r²SCAN+U+rVV10 gives the (010) face of Ca₂TiWO₆ (No. 14) a surface energy of 1.5 J/m2.
r²SCAN+rVV10 gives Pd₈TcSe₁₅ (No. 1) a volume of 21 Å³/atom.
r²SCAN+rVV10 gives Sc₄SbS₃ (No. 194) a volume of 19 Å³/atom.
r²SCAN+rVV10 gives the (201̄) face of In₂ZrSe₃ (No. 11) a surface energy of 0.2 J/m2.
DFT-r2SCAN gives the (001) surface of Ti11Se4 (C2/m) a surface energy of 1.2 J/m2.
DFT-r2SCAN predicts that TiMo₂ (No. 139) has a bulk modulus of 203 GPa.
DFT-HSE06 predicts that lead magnesium tungstate (Pb₂MgWO₆) (No. 225) has a calculated band gap of 3.6 eV.
DFT-r2SCAN predicts that Ba₂Ag₃In (No. 8) has a density of 6.75 g/cm³, an energy above competing phases of 51 meV/atom, a cohesive energy of 2.84 eV/atom and a states at Fermi level of 0.50 per eV per atom.